{"formula": "β-Si3N4(0001) with 6.0 NH2 and 6.0 NH per nm²", "case": "Ir atom (in C10H14IrO4; bonded to 4 O, and to 2 N of the surface) of the adsorbed product of the step N-H* + Ir(acac)3 → N-Ir(acac)2* + Hacac, coverage 0.67 per nm²", "xc": "r2SCAN ΔSCF on r2SCAN+rVV10 geometries", "remark": "not checked against measurements; the product may have lower forms; less sure for a transition metal in a compound", "core-level Ir 4f7/2 binding-energy shift (relative to Ir bonded to 6 O in gaseous Ir(acac)3) [eV]": -1.02, "initial-state part of the Ir 4f7/2 shift (relative to Ir bonded to 6 O in gaseous Ir(acac)3) [eV]": -0.20, "final-state (screening) part of the Ir 4f7/2 shift (relative to Ir bonded to 6 O in gaseous Ir(acac)3) [eV]": -0.82}
{"formula": "pristine iridium (111) substrate", "case": "Ir atom (bonded to 6 C, and to 3 Ir of the surface) of intact adsorbed (1,3-cyclohexadiene)(methylcyclopentadienyl)iridium, coverage 0.98 × 10¹⁴ cm⁻²", "xc": "PBEsol ΔSCF on r2SCAN+rVV10 geometries", "remark": "not checked against measurements; partly dissociated, with a bond stretched by over 18%; less sure for a transition metal in a compound", "core-level Ir 4f7/2 binding-energy shift (relative to Ir bonded to 9 C in gaseous Ir(MeCp)(chd), after adding the adsorbate-free surface's work function) [eV]": 0.23}
{"formula": "silanol-terminated SiO2 (α-cristobalite, (101) face) with 4.9 single ≡Si–OH sites per nm²", "case": "Ir atom (in C8H12Ir; bonded to 4 C, and to 2 O of the surface) of the adsorbed product of the step O-H* + Ir(EtCp)(cod) → O-Ir(cod)* + EtCpH (cod = 1,5-cyclooctadiene), coverage 0.61 × 10¹⁴ cm⁻²", "xc": "HSE06 ΔSCF on r2SCAN+rVV10 geometries", "remark": "not checked against measurements; the product may have lower forms; less sure for a transition metal in a compound", "core-level Ir 4f7/2 binding-energy shift (relative to Ir bonded to 9 C in gaseous Ir(EtCp)(cod)) [eV]": 0.23}